Calculated properties

| Formula | Symmetry | System | Method | Remark | Result |
|---|---|---|---|---|---|
| C6H6CaCl2N2O | Pc, #7 | hole carriers | r2SCAN+SOC | The holes are so heavy that they may hop rather than move in bands, which the calculation assumes | Seebeck coefficient at 600 K (doping 1e+18 per cm³) 805 μV/K; Seebeck coefficient at 600 K (doping 1e+19 per cm³) 607 μV/K; Seebeck coefficient at 600 K (doping 1e+20 per cm³) 409 μV/K; Seebeck coefficient at 600 K (doping 1e+21 per cm³) 213 μV/K |
| InGa2N3 | Cc | electrons | r2SCAN+SOC | - | Seebeck coefficient at 600 K (doping 1e+18 per cm³) -317 μV/K; Seebeck coefficient at 600 K (doping 1e+19 per cm³) -142 μV/K; Seebeck coefficient at 600 K (doping 1e+20 per cm³) -45 μV/K |
| SrAg2SnSe4 | I222, #23 | hole carriers | r2SCAN+SOC | The undoped crystal's own electrons and holes change the coefficient by 10 μV/K or more up to 10¹⁸ per cm³ at 300 K, up to 10¹⁹ at 600 K and up to 10¹⁹ at 900 K, and the second set's often at heavier doping and lower temperature too. Those values hang on the gap, and on giving electrons and holes the same relaxation time. r2SCAN usually makes a gap too narrow. HSE06 gives these bands a gap of 0.62 eV | Seebeck coefficient at 600 K (doping 1e+18 per cm³) 52 μV/K; Seebeck coefficient at 600 K (doping 1e+19 per cm³) 235 μV/K; Seebeck coefficient at 600 K (doping 1e+20 per cm³) 106 μV/K |
| Wadsley–Roth Nb9VO25 | - | electron transport | r2SCAN+SOC | - | Seebeck coefficient at 600 K (doping 1e+18 per cm³) -637 μV/K; Seebeck coefficient at 600 K (doping 1e+19 per cm³) -439 μV/K; Seebeck coefficient at 600 K (doping 1e+20 per cm³) -239 μV/K; Seebeck coefficient at 600 K (doping 1e+21 per cm³) -63 μV/K |